Calculated properties

With TASK on r2SCAN+rVV10 geometries, we obtain for a shorted capacitor of polar (Pca21) Hf0.5Zr0.5O2 (001) between O-ended IrO2(100) electrodes (8 cation planes thick, ordered alloy, rutile IrO2 strained to fit the film, abrupt single-domain model, polarization counted from cubic fluorite, with 1 O removed for each outermost cation at its top interface, polarized toward the top interface) (remark: not checked against measurements; some inner layers became tetragonal or distorted; an electrode reconstructed; the reference film became distorted at an interface) a ΔΦ_Bn (top interface, vs. stoichiometric interface) of -0.20 eV.
Calculations on a zero-bias junction of w-Al0.67Sc0.33N(0001) with Ti-terminated TiN(111) on both sides (8 cation planes thick, ordered alloy with zigzag chains of the rarer cation, rock-salt TiN strained to fit the film, abrupt single-domain model, with 1 N removed and 1 O added for each outermost cation at its top interface, polarized toward the top interface) with TASK on r2SCAN+rVV10 geometries (remark: not checked against measurements; the electrode is strained by up to 5.6%; a band edge is near the Fermi level in r2SCAN+rVV10, so carriers may spill into the film) yield a ΔΦ_Bn (top interface, vs. stoichiometric interface) of -1.89 eV.
With RPBE on r2SCAN+rVV10 geometries, we obtain for a Pca2_1 Hf0.5Zr0.5O2(001) ferroelectric capacitor with Si-terminated CoSi2(001) electrodes under short-circuit boundary conditions (8 cation planes thick, ordered alloy, fluorite-type CoSi2 strained to fit the film, abrupt single-domain model, polarization counted from cubic fluorite, with 1 O added for each outermost cation at its top interface, polarized away from the top interface) (remark: not checked against measurements; the electrode is strained by up to 5.1%) a ΔΦ_Bn (top interface, vs. stoichiometric interface) of -0.12 eV.
Calculations on (001)-oriented polar orthorhombic Hf0.5Zr0.5O2 (space group Pca2_1) between short-circuited titanium-terminated TiN(111) electrodes (8 cation planes thick, ordered alloy, rock-salt TiN strained to fit the film, abrupt single-domain model, polarization counted from cubic fluorite, with 1 O added for each outermost cation at its top interface, polarized toward the top interface) with LDA on r2SCAN+rVV10 geometries (remark: not checked against measurements; a band edge is near the Fermi level in r2SCAN+rVV10, so carriers may spill into the film; electrons in the film probably pin an interface's barrier; the reference film became distorted at an interface) yield a ΔΦ_Bn (top interface, vs. stoichiometric interface) of -0.03 eV.
With TASK on r2SCAN+rVV10 geometries, we obtain for a ferroelectric o-phase (Pca21) HfO2 (111) layer between two grounded Ru (0001) contacts (6 cation planes thick, hcp Ru strained to fit the film, abrupt single-domain model, polarization counted from cubic fluorite, with 1/2 O added and 1/2 H added for each outermost cation at its top interface, polarized toward the top interface) (remark: not checked against measurements) a ΔΦ_Bn (top interface, vs. stoichiometric interface) of 0.12 eV.
Calculations on a ferroelectric o-phase (Pca21) Hf0.5Zr0.5O2 (001) layer between two grounded Mo (110) contacts (8 cation planes thick, ordered alloy, bcc Mo strained to fit the film, abrupt single-domain model, polarization counted from cubic fluorite, with 1 O added for each outermost cation at its top interface, polarized toward the top interface) with RPBE on r2SCAN+rVV10 geometries (remark: not checked against measurements) yield a ΔΦ_Bn (top interface, vs. stoichiometric interface) of 0.06 eV.
With PBEsol on r2SCAN+rVV10 geometries, we obtain for a ferroelectric o-phase (Pca21) Hf0.5Zr0.5O2 (111) layer between two grounded Ru (0001) contacts (6 cation planes thick, ordered alloy, hcp Ru strained to fit the film, abrupt single-domain model, polarization counted from cubic fluorite, with In in place of all the outermost cations and 1/2 O removed for each outermost cation at its top interface, polarized away from the top interface) (remark: not checked against measurements) a ΔΦ_Bn (top interface, vs. stoichiometric interface) of 0.82 eV.
With r2SCAN+rVV10, we obtain for a shorted capacitor of polar (Pca21) ZrO2 (001) between Ti-ended TiN(111) electrodes (8 cation planes thick, rock-salt TiN strained to fit the film, abrupt single-domain model, polarization counted from cubic fluorite, with 1 O removed for each outermost cation at its top interface, polarized toward the top interface) (remark: not checked against measurements; a band edge is near the Fermi level in r2SCAN+rVV10, so carriers may spill into the film; electrons in the film probably pin an interface's barrier; the film became distorted at an interface; a band edge is near the Fermi level in r2SCAN+rVV10, so carriers may spill into the film in the reference capacitor; electrons in the film probably pin an interface's barrier in the reference capacitor) a ΔΦ_Bn (top interface, vs. stoichiometric interface) of -0.11 eV.
With TASK on r2SCAN+rVV10 geometries, we obtain for (001)-oriented polar orthorhombic Hf0.5Zr0.5O2 (space group Pca2_1) between short-circuited tantalum-terminated TaN(111) electrodes (t = 8 cation layers, ordered alloy, B1 TaN strain-matched to the film, abrupt monodomain model, P = 0 for cubic fluorite, 1/2 excess N per outermost cation at the top interface, P pointing from top to bottom) (remark: not checked against measurements; an electrode reconstructed; an electrode reconstructed in the reference capacitor) a ΔΦ_Bn (top interface, vs. stoichiometric interface) of 0.07 eV.
Calculations on a shorted capacitor of polar (Pca21) Hf0.5Zr0.5O2 (001) between RuAl(110) electrodes (8 cation planes thick, ordered alloy, CsCl-type RuAl strained to fit the film, abrupt single-domain model, polarization counted from cubic fluorite, with 1/2 N added for each outermost cation at its top interface, polarized toward the top interface) with r2SCAN+rVV10 (remark: not checked against measurements) yield a ΔΦ_Bn (top interface, vs. stoichiometric interface) of -0.29 eV.